Simulation summary

formula & space group & theory & max. long-lived d moment (PM state) [Bohr magnetons] & largest instantaneous d-shell moment m$_{inst}$ [Bohr magnetons] \\
\hline
SrCrF$_6$ & Fm$\bar{3}$m & PBEsol+DMFT & 1.954 & 2.195 \\